Calculated properties

## gaseous SiEt(NMe2)3, name: tris(dimethylamino)(ethyl)silane
binary-encounter-Bethe (BEB) theory on G0W0 levels//ωB97X-D3(BJ) results
remark: this method missed its lab check
peak electron-impact TICS: 35.8 Å²